RPBE at r2SCAN's lattice gives a vacancy of As next to interstitial H in zinc-blende AlAs [F-43m] (charge -2, Cs symmetry) a shortest defect bond length d_H-Al from a single-k-point calculation in the 64-site supercell of 1.634 angstrom.
DFT (r2SCAN) predicts that a Hf substitutional on Al adjacent to a H interstitial in alpha-Al2O3 (charge -1, C1 but nearly C3 symmetry) has a length of the defect's H-Al bond of 1.689 angstrom and a net spin magnetic moment of 1 μ_B.